Ba3Au2Zn2As4 [P-3m1] (+3% uniaxial strain along [1-100]) was studied in PBEsol, where its elastic strain energy equals 6.120 meV/atom and its tension-positive uniaxial stress equals 2.640 GPa.

Within rigid-ion Morse (force field), Ba3Sc4O9 [R-3] (ε_biax = +3% in the (11-20) plane) is found to have an elastic strain energy of 19.98 meV/atom and a mean in-plane stress σ∥ (positive = tensile) of 6.967 GPa.

Within PET-OMat-S (machine-learned potential), Mg2Sc2MoWO8 [C2/m] (+1.5% uniaxial strain along [010]) (remark: not the ground state; doubtful: it relaxed to a cell whose proportions differ from the given one's by over 8%) is found to have an elastic strain energy of 1.520 meV/atom and a tension-positive uniaxial stress of 2.592 GPa.

BeCd3S2Se2 [R3m] (ε_biax = +0.5% in the (10-10) plane) was studied in BEEF-vdW, where its elastic strain energy equals 0.212 meV/atom and its mean in-plane stress σ∥ (positive = tensile) equals 0.403 GPa.

Within AM05, Be5Pt [F-43m] (-3.6% biaxial strain in the (001) plane) is found to have an elastic strain energy of 35.13 meV/atom and a mean in-plane stress σ∥ (positive = tensile) of -19.14 GPa.

CoIr3Sb4Te4 [R3] (biaxially strained by +2.4% in the (0001) plane, cell otherwise fixed) was studied in PET-OMat-S (machine-learned potential), where its elastic strain energy equals 20.02 meV/atom and its mean in-plane stress σ∥ (positive = tensile) equals 5.650 GPa.

SrCaSb4 [P-1] (-1% biaxial strain in the (001) plane) was studied in HSE06, where its elastic strain energy equals 1.645 meV/atom and its mean in-plane stress σ∥ (positive = tensile) equals -0.865 GPa.

Within r2SCAN, In2SnS [I-42d] (ε_biax = +0.75% in the (001) plane) is found to have an elastic strain energy of 0.570 meV/atom and a mean in-plane stress σ∥ (positive = tensile) of 0.391 GPa.

Within SOGGA11, BaSiN2 [I-42d] (ε_biax = +1.6% in the (110) plane) is found to have an elastic strain energy of 2.846 meV/atom and a mean in-plane stress σ∥ (positive = tensile) of 2.150 GPa.

Br2ICl [C2/m] (ε_biax = -3% in the (001) plane) was studied in r2SCAN+D3(BJ), where its elastic strain energy equals 3.542 meV/atom and its mean in-plane stress σ∥ (positive = tensile) equals -0.611 GPa.

Li3Ti3Ir3SnSi2 [Imm2] (ε_biax = +0.75% in the (100) plane) was studied in PET-OMAD-S (machine-learned potential), where its elastic strain energy equals 1.422 meV/atom and its mean in-plane stress σ∥ (positive = tensile) equals 2.208 GPa.

Within MACE-MPA-0 (machine-learned potential), MoPAs [Cmc21] (ε_biax = -2.25% in the (001) plane) is found to have an elastic strain energy of 13.96 meV/atom and a mean in-plane stress σ∥ (positive = tensile) of -6.727 GPa.

Within PET-OMAD-S (machine-learned potential), Pb5SnS2Te4 [Pm] (ε_biax = -3.6% in the (100) plane) is found to have an elastic strain energy of 14.18 meV/atom and a mean in-plane stress σ∥ (positive = tensile) of -2.188 GPa.

Mg2AgAlSe4 [I-42m] (ε_biax = +1.6% in the (001) plane) was studied in PET-OMAD-S (machine-learned potential), where its elastic strain energy equals 1.818 meV/atom and its mean in-plane stress σ∥ (positive = tensile) equals 0.675 GPa.

Within PBEsol, monoclinic Sc2O3 (uniaxial strain ε = -0.75% along [001]) is found to have an elastic strain energy of 0.589 meV/atom and a tension-positive uniaxial stress of -2.357 GPa.

ordered Si0.5Ge0.5 [P21] (uniaxial strain ε = -1% along [100]) was studied in PBEsol, where its elastic strain energy equals 1.023 meV/atom and its tension-positive uniaxial stress equals -1.732 GPa.

Within LDA, ordered RbIBr0.5Cl0.5 [Cm] (sheared by +3.38% between the [001] and [010] axes) is found to have an elastic strain energy of 1.740 meV/atom and a shearing stress of 0.414 GPa.

Within PET-OMat-S (machine-learned potential), ordered Sn0.5Si0.5O2 [Cmmm] (uniaxial strain ε = +1% along [001]) is found to have an elastic strain energy of 1.006 meV/atom and a tension-positive uniaxial stress of 3.213 GPa.

AlSiP [P3m1] (ε_biax = -1.5% in the (0001) plane) was studied in r2SCAN, where its elastic strain energy equals 6.220 meV/atom and its mean in-plane stress σ∥ (positive = tensile) equals -3.304 GPa.

Ag6AsPS8 [Pm] (uniaxial strain ε = -0.8% along [100]) was studied in r2SCAN, where its elastic strain energy equals 0.118 meV/atom and its tension-positive uniaxial stress equals -0.197 GPa.

Within LDA, PbCdSn2Se4 [P2/m] (-0.8% biaxial strain in the (001) plane) is found to have an elastic strain energy of 0.825 meV/atom and a mean in-plane stress σ∥ (positive = tensile) of -0.663 GPa.

Within WC, geikielite (MgTiO3) (uniaxial strain ε = -3.6% along [1-100]) is found to have an elastic strain energy of 11.14 meV/atom and a tension-positive uniaxial stress of -9.450 GPa.

Within PBEsol, WZ InP (uniaxial strain ε = -2.4% along [11-20]) is found to have an elastic strain energy of 4.143 meV/atom and a tension-positive uniaxial stress of -2.191 GPa.

Cs2KCo3Se6 [C2/m] (ε_biax = -1.2% in the (100) plane) was studied in r2SCAN, where its elastic strain energy equals 1.979 meV/atom and its mean in-plane stress σ∥ (positive = tensile) equals -1.171 GPa.